BrPZn2 (R3m, rhombohedral), -1% biaxial strain in the (0001) plane / DFT (LDA) / V/N 22 Å³ per atom
tungsten diselenide, atomically thin sheet, on the lattice of WS2 / DFT-PBE / ionization potential 5.0 eV
HfMn2O6Ti (R3, rhombohedral) / DFT-PBEsol / calculated bandgap 1.3 eV
Ti3V2C2N3 (R3m) / PW91 (remark: doubtful: it includes the strain energy of another functional's geometry) / formation energy per atom -1.4 eV atom⁻¹
Ni2OSe (P4/mmm, tetragonal), at 5 GPa / LAK (remark: doubtful) / V/N 13 Å³ per atom
Al4Be5Fe2 (C2/m, monoclinic), -2.4% biaxial strain in the (001) plane / DFT-PBE / maximum first-shell Al–neighbour separation r_max 2.965 Å / (001) out-of-plane strain 1.164 %
AlAs2Ga2P (I-4m2, tetragonal) / DFT (r2SCAN) / V/N 22 Å³ per atom
indium(III) oxide (P-3m1, trigonal) / r²SCAN+D4 / calculated bandgap 1.3 eV [measured: In2O3 (bixbyite): band gap 2.9 eV (direct, dipole-forbidden)]
Mg6SSe4Te (P3m1, trigonal) / DFT-PBE / formation energy per atom -1.2 eV atom⁻¹
TaNbS2Se2, sheet, -0.8% biaxial strain in its plane / PET-MAD-S 1.6 (machine-learned potential) / energy difference ΔE with respect to the unstrained lattice 0.963 meV atom⁻¹ / mean in-plane stress (σxx + σyy)/2 (negative in compression) -0.567 N/m
Pb3Zr2O7 (I4/mmm) / DFT-PBE / formation energy per atom -2.2 eV atom⁻¹
O8SiTi3 (C2/m, monoclinic), -1% biaxial strain in the (001) plane / GFN1-xTB (tight binding) / calculated bandgap 1.5 eV
ZrPtCo5Ge6 (Cmm2) / DFT-PBEsol / V/N 13 Å³ per atom
cadmium telluride, -1% uniaxial strain along [111] / r²SCAN+D3(BJ) / energy difference ΔE with respect to the unstrained lattice 0.636 meV atom⁻¹ / uniaxial tensile stress (negative in compression) -0.523 GPa
Ir3Co5 (Fmm2) / SevenNet-0 (machine-learned potential) / minimum optical phonon frequency ω_min at the Γ point (imaginary modes negative) 72.51 1/cm
PtS4Sn (P3m1, trigonal) / r²SCAN+D3(BJ) / V/N 21 Å³ per atom